Computed values

1. SrCaW2O8 (I-4, #82): LDA (remark: doubtful: it includes the strain energy of another functional's geometry) heat of formation -2.95 eV per atom
2. AgPO3 (C2/m, #12): HSE06 calculated band gap E_g 2.32 eV
3. Co2SbAsS2 (P21), +1% uniaxial strain along [001]: HSE06 calculated band gap E_g 1.48 eV
4. NbVAl2 (I4/mmm, #139): r2SCAN heat of formation -0.31 eV per atom
5. TiVO4 (Pnc2): PBEsol magnetization M 0.17 μ_B/atom
6. HfNbSn (I4mm, #107): optB88-vdW atomic volume 20.9 Å3/atom
7. WZnAl2 (I-4m2), at 15 GPa: HSE06 atomic volume 13.5 Å3/atom
8. SrIrZn2 (Cm, #8): r2SCAN+rVV10 mean density of states in a window of roughly ±0.4 eV centred on E_F 0.459 states/eV per atom
9. NaTiFeBiO6 (R3, #146): revTPSS (remark: doubtful: it includes the strain energy of another functional's geometry) heat of formation -1.81 eV per atom
10. Cs3RbCu2P2 (Pm, #6), -1.2% biaxial strain in the (100) plane: mBEEF calculated E_g (direct) 1.368 eV
11. In2Al2PAs3 (P-4m2), +2% biaxial strain in the (110) plane: r2SCAN (remark: without LO-TO splitting) maximum zone-center phonon frequency (no LO-TO splitting) 371 cm^-1
12. TeO2 (C2/c, #15): HSEsol calculated band gap E_g 3.35 eV; vs measured: TeO2 (P41212): optical gap 3.5 eV